PET-MAD-S 1.6 (machine-learned potential) run on Cd2Pb4Se3Te3 (C2, No. 5) finished: volume = 30.7 Å³ per atom
r²SCAN run on BiCo2Cu2In2Sb (Pm, No. 6) finished: volume = 17.2 Å³ per atom
SOGGA run on Co3MoNb3 (P6mm, No. 183) finished: volume = 13.7 Å³ per atom
GGA-PBEsol run on InLa5O12Sc2 (P1, No. 1) finished: volume = 15.5 Å³ per atom
GGA-PBEsol run on Ga4V2Zr (I4/mmm, No. 139) finished: volume = 15.0 Å³ per atom
GGA-PBEsol run on CuPt2 (R-3m, No. 166) finished: volume = 14.0 Å³ per atom
SevenNet-0 (machine-learned potential) run on AlLa3Sn2Tl3 (Cm, No. 8) finished: volume = 30.0 Å³ per atom
MACE-MPA-0 (machine-learned potential) run on Ag2AlNi6Rh7 (I-42m, No. 121) finished: volume = 13.4 Å³ per atom
r²SCAN run on Y3AuAl3Ge2 (P-62m) finished: volume = 20.3 Å³ per atom
r²SCAN run on Ba2Pd2S3Se (Pm, No. 6) finished: volume = 26.6 Å³ per atom
EAM (force field) run on Ta6Mo5Co (Immm) finished: volume = 16.5 Å³ per atom
r²SCAN run on Fe5CoRh2 (I4/mmm) finished: volume = 12.6 Å³ per atom